Calculated properties

(010)-oriented β-Ga2O3 with a hydroxylated surface (terminal OH: 5.8 × 10¹⁴ cm⁻², bridging OH: 5.8 × 10¹⁴ cm⁻²), surface Ga atom (bonded to 5 O, and to O of the adsorbate; 1.7 Å below the adsorbate-free surface's top heavy atom) beside the adsorbed product of the step O-ZnEt* + H2O → O-Zn(OH)* + C2H6 (earlier: ZnEt2 binds at O-H and loses Et as C2H6), coverage 0.73 per nm²
functional: PBEsol ΔSCF on r²SCAN+rVV10 geometries
remark: its lab check passed, but had no case like this; its calibration, in a metal, may not carry over; the product may have lower forms
core-level Ga 2p3/2 binding energy (from the vacuum level of the adsorbate-free surface, calibrated to one measured line): 1122.33 eV

a 4-atom Ni cluster on α-cristobalite SiO2(101) with 2.4 OSiMe3 and 2.4 OH per nm², lowest form found, unreacted with the surface
functional: rev-vdW-DF2
remark: the same calculation in r2SCAN+rVV10 missed its lab check; may include a change of the surface itself; an atom lies within the surface; rests on an intact structure that is metastable against reacting with the surface; the program warned about an electronic state
binding energy per atom against free atoms (positive if bound): 2.63 eV

amorphous In-Ga-Zn oxide (In:Ga:Zn = 3:2:1), In atom (neighbours O at 2.10, 2.11, 2.22, 2.35, 2.40, 2.45 and 2.62 Å; nearest metal Ga at 3.13 Å), defect-free, quenched sample 4
functional: r²SCAN ΔSCF
remark: not checked against measurements; a learned potential made the glass
core-level In 3d binding-energy shift (relative to its element's mean in the defect-free film): 0.21 eV

Si(100)-(2×1), with one H on each dimer atom, band of the bend of CH bonded to two C and Hf (the 5th highest in wavenumber of 6 such; 6 modes per cell) at the reacting site after the step Si-H* + Hf(MeCp)2Me(OMe) → Si-Hf(MeCp)2(OMe)* + CH4, 1.2 nm² cell
functional: r²SCAN+rVV10
remark: the product may have lower forms
harmonic wavenumber of the band's lowest mode: 812 cm-1
harmonic wavenumber of the band's highest mode: 908 cm-1
harmonic wavenumber (as seen by a field normal to the surface): 862 cm-1
harmonic wavenumber (as seen by a field parallel to the surface): 832 cm-1

4H-SiC (space group P63mc), vanadium (V, which isn't a vacancy) on Si's site next to a vacancy of Si, 4H polytype, charge -1, spin 1, on the hexagonal site of Si and the quasi-cubic site of Si, about Cs symmetry, nucleus: Si with 4 C at 1.84 to 1.90 Å, 1.84 Å from the atom with the most spin
functional: HSE06 hybrid DFT
net spin on the atom (in its Voronoi cell): 0.004 electrons
net s spin on the atom (in its PAW sphere): -0.003 electrons
net p spin on the atom (in its PAW sphere): -0.007 electrons
net d spin on the atom (in its PAW sphere): 0.008 electrons

splitting of CH3NC(CH3)NCH2* into CH3NC(CH3)N* and CH2* on the (010) face of NiSi terminated by nickel and silicon (b the shortest axis, c the longest)
functional: harmonic transition-state theory on rev-vdW-DF2
remark: this method missed its lab check on barriers
log10 of the forward rate constant in s⁻¹ (200 °C): 0.0
log10 of the forward rate constant in s⁻¹ (300 °C): 2.5
log10 of the forward rate constant in s⁻¹ (400 °C): 4.3
log10 of the backward rate constant in s⁻¹ (300 °C, per site at unit coverages): 0.1
log10 of the reaction probability per collision from the gas (300 °C): 0.0

wurtzite AlN (space group P63mc), K on Al's site, charge -1, spin 1/2, about Cs symmetry, nucleus: Al with 4 N at 1.86 to 1.89 Å, 1.88 Å from the atom with the most spin, mean of 2 alike
functional: HSE06 hybrid DFT
remark: the isotropic part lacks core polarization
principal ²⁷Al hyperfine value (smallest in size): -26.2 MHz
principal ²⁷Al hyperfine value (middle in size): -28.1 MHz
principal ²⁷Al hyperfine value (largest in size): -28.7 MHz

aqueous reaction with reactants H2O and SiH2(OH)(GeH3) and products SiH(OH)2(GeH3) and H2, undissociated molecules at 1 mol/L in pure water, no explicit solvent
functional: PBE0-D3(BJ)/SMD//B3LYP-D4
remark: checked against only a few measurements
Gibbs energy of reaction at 25 °C: -72.7 kJ/mol

fluorinated α-Al2O3(1-102) (8.2 nm⁻² terminal F, 8.2 nm⁻² bridging F), surface F atom (bonded to 2 Al; 1.4 Å below the adsorbate-free surface's top heavy atom) beside reacted HfCl4 (split into Cl3Hf (on F) and Cl (on Al)), coverage 0.82 per nm²
functional: HSE06 ΔSCF on r²SCAN+rVV10 geometries
remark: its lab check passed, but had no case like this; the surface is metastable, as it has a lower form; other products may be lower
core-level F 1s binding energy (from the vacuum level of the adsorbate-free surface, calibrated to one measured line): 695.29 eV

subsurface silicon occupying an interstitial position in Cu(100), 1.7 Si atoms/nm², most stable site 2.15 to 4.3 Å deep
functional: BEEF-vdW on rescaled rev-vdW-DF2 geometries
remark: the same calculation in rev-vdW-DF2 missed its lab check on pure metals; metastable, as a structure with a displaced host atom lies over 1 eV lower
absorption energy (Si taken from solid Si, negative if exothermic): 2.27 eV
energy relative to Si on the surface: 2.03 eV

InN:O (P6_3mc, N_O = 4.5×10²⁰ cm⁻³, substitutional on 1.39% of the N sublattice), periodic array of neutral dopants, at the undoped r2SCAN lattice, no spin-orbit coupling
functional: r2SCAN meta-GGA
remark: the same calculation in HSE06 missed its lab check
Fermi level above the valence band edge: 1.293 eV
rise of the absorption edge: 1.328 eV
optical effective mass of the electrons: 0.337 m_e
unscreened plasma energy: 1.35 eV

missing oxygen atom in amorphous In-Zn oxide with an In-to-Zn atomic ratio of 1:1, 162-atom sample no. 3
functional: DD-PBE0 + transition-state theory with r²SCAN prefactors
remark: a learned potential made the glass; not checked against measurements; corrected for the glass's own relaxation
activation energy of the defect's diffusivity (charge +2, 100 to 400 °C): 1.04 eV
log10 of the diffusivity's Arrhenius prefactor in cm²/s (charge +2, 100 to 400 °C): -2.6